RbCs3S2 (P-4m2) by DFT-LDA -> bulk modulus B 21 GPa
AlHg2NaS4 (I-42m) by HSE -> crystallographic density Dx 4.941 g/cm3, nearest-neighbor distance averaged over all atoms 2.392 Å, lattice parameter along the a axis 6.078 Å, c-axis lattice parameter 10.54 Å, average distance from the Na site to its 4 nearest neighbors 2.721 Å
PtKH3 (P6_3/mmc), lattice parameters set to KPdH3 values by PET-OMat-S (machine-learned potential) -> modulus of rigidity (Hill average) 13.54 GPa, E_VRH 35.46 GPa, second-order elastic constant C11 31.70 GPa, second-order elastic constant C12 12.94 GPa, second-order elastic constant C13 8.52 GPa, second-order elastic constant C33 242.2 GPa
krypton (Kr) (Fm-3m), external pressure of 8 GPa by r²SCAN -> electron effective mass m* 0.35 m₀ [experiment: Kr (solid, Fm-3m) at ambient pressure: electron mass = 0.5 m_e (from Wannier series of methyl iodide impurity, impurity absorption spectra)]
ZnAl2N (Cmcm) by r²SCAN -> E_form -0.39 eV atom⁻¹
BiNiAuSrSb (P4/nmm) by r²SCAN -> crystallographic density Dx 9.397 g/cm3, nearest-neighbor distance averaged over all atoms 2.785 Å, lattice parameter along the a axis 4.749 Å, c-axis lattice parameter 10.56 Å, average distance from the Au site to its 4 nearest neighbors 2.844 Å
NiTa3 (Pm-3n) by HSE03 -> calculated band gap Eg 0.00 eV
SnSrF6 (R-3) by PET-MAD-S 1.6 (machine-learned potential) (remark: doubtful: it relaxed to a cell whose proportions differ from the given one's by over 8%) -> average volume per atom 18.2 A^3/atom
TiZr3O8 (I-42m), +1.6% biaxial (001) strain at constant perpendicular cell length by HLE17 -> orientationally averaged effective hole mass (harmonic average) 1.984 m₀
MoCr4Ti2Ta (Pmmm) by HSE -> E_form 0.68 eV atom⁻¹
ZnCd5S3Se3 (P3m1), under biaxial strain of -1.5% in the (10-10) plane by r²SCAN -> average volume per atom 25.8 A^3/atom
Ge6TeSe3S2 (P1), -3% biaxial (001) strain at constant perpendicular cell length by SevenNet-l3i5 (machine-learned potential) -> energy relative to the unstrained structure 12.04 meV atom⁻¹, average in-plane stress (tensile positive) -2.797 GPa
MoMnBa2O6 (Fm-3m), external pressure of 10 GPa by HSE -> magnetization M 0.50 μB per atom
AgCuAl2O4 (P-6m2) by GGA-PBEsol -> ε(0) 10.1
AlPd3AuNi (P-6m2), lattice parameters set to NiAuPd3In values by GGA-PBEsol -> density of electronic states g(E) within roughly 0.2 eV on either side of the Fermi level 0.534 states/eV per atom
AsP3 (R3m) by r2SCAN+D3(BJ) -> density of electronic states g(E) within roughly 0.2 eV on either side of the Fermi level 0.166 states/eV per atom, average Fermi velocity 6.600 10⁵ m/s
BeNaP (P6_3/mmc) by DD-RSH-CAM -> calculated band gap Eg 2.35 eV
Ni6CrY (P4/mmm) by r²SCAN -> E_form -0.03 eV atom⁻¹
AlGaFe6 (P4/mmm) by HSE (remark: doubtful: it relaxed to a cell whose proportions differ from the given one's by over 8%) -> average volume per atom 12.9 A^3/atom
Y4SbTe3S (Cm) by GGA-PBEsol -> average volume per atom 29.1 A^3/atom
Li2RbCsBr4 (Imm2), [100], [010] shear strain component = +2.4% by optPBE-vdW (remark: doubtful) -> orientationally averaged effective hole mass (harmonic average) 1.300 m₀
GaIn4As3Sb2 (Imm2) by r²SCAN -> largest As–ligand distance in the first coordination shell 2.924 Å
Ca6AlFeO2 (Fm-3m) by DFT-LDA (remark: doubtful) -> magnetization M 0.19 μB per atom
NbPtNi2Al4 (R3m) by SevenNet-0 (machine-learned potential) -> lowest optical phonon frequency at Γ (imaginary shown as negative) 77.63 cm⁻¹